{"formula": "Fe₂AlB₂", "sg": "P4/mbm", "xc": "DFT (r2SCAN)", "elastic stiffness constant C11 [GPa]": 499, "elastic stiffness constant C12 [GPa]": 135, "elastic stiffness constant C13 [GPa]": 148, "elastic stiffness constant C33 [GPa]": 442, "elastic stiffness constant C44 [GPa]": 179, "elastic stiffness constant C66 [GPa]": 176}
{"formula": "V₂Pd₃Pt", "sg": "Pmm2", "xc": "DFT (r2SCAN)", "elastic stiffness constant C11 [GPa]": 338, "elastic stiffness constant C12 [GPa]": 136, "elastic stiffness constant C13 [GPa]": 80.1, "elastic stiffness constant C22 [GPa]": 278, "elastic stiffness constant C23 [GPa]": 183, "elastic stiffness constant C33 [GPa]": 316}
{"formula": "Sr₆MgIn", "sg": "I4/mmm", "xc": "DFT (r2SCAN)", "elastic stiffness constant C11 [GPa]": 30.9, "elastic stiffness constant C12 [GPa]": 6.6, "elastic stiffness constant C13 [GPa]": 12.7, "elastic stiffness constant C33 [GPa]": 24.3, "elastic stiffness constant C44 [GPa]": 13.8, "elastic stiffness constant C66 [GPa]": 13.7}
{"formula": "Sr₃BiMnO₆", "sg": "P2₁/c", "xc": "r2SCAN+U", "elastic stiffness constant C46 [GPa]": 3.2}
{"formula": "ThCr2Si2-type BaNi₂As₂", "xc": "DFT (r2SCAN)", "elastic stiffness constant C11 [GPa]": 141, "elastic stiffness constant C12 [GPa]": 18.6, "elastic stiffness constant C13 [GPa]": 57.4, "elastic stiffness constant C33 [GPa]": 85.2, "elastic stiffness constant C44 [GPa]": 30.4, "elastic stiffness constant C66 [GPa]": 19.3}
{"formula": "Ba₂CeCu₂S₅", "sg": "C2/m", "xc": "DFT (r2SCAN)", "elastic stiffness constant C44 [GPa]": 29.4, "elastic stiffness constant C55 [GPa]": 32.1, "elastic stiffness constant C66 [GPa]": 38.6, "elastic stiffness constant C15 [GPa]": -1.6, "elastic stiffness constant C25 [GPa]": 0.2, "elastic stiffness constant C35 [GPa]": -10.7}
{"formula": "La₂RhS", "sg": "Cmcm", "xc": "r2SCAN+rVV10", "elastic stiffness constant C11 [GPa]": 136, "elastic stiffness constant C12 [GPa]": 44.9, "elastic stiffness constant C13 [GPa]": 80.5, "elastic stiffness constant C22 [GPa]": 127, "elastic stiffness constant C23 [GPa]": 59.2, "elastic stiffness constant C33 [GPa]": 117}
{"formula": "HfPd7", "sg": "I4/mmm", "xc": "DFT (r2SCAN)", "elastic stiffness constant C11 [GPa]": 241, "elastic stiffness constant C12 [GPa]": 155, "elastic stiffness constant C13 [GPa]": 156, "elastic stiffness constant C33 [GPa]": 245, "elastic stiffness constant C44 [GPa]": 94.9, "elastic stiffness constant C66 [GPa]": 98.6}